DFT results

* thiospinel Ni2CoS4 in Fd-3m: DFT-r2SCAN magnetization M 0.1 Bohr magnetons per atom
* La3Sc2Ag3 in Immm: DFT-r2SCAN magnetization M 0.2 Bohr magnetons per atom
* KNiNpSe3 in P2_1/m: r2SCAN+rVV10 magnetization M 0.0 Bohr magnetons per atom
* EuY3V4O16 in C222: DFT-r2SCAN magnetization M 0.2 Bohr magnetons per atom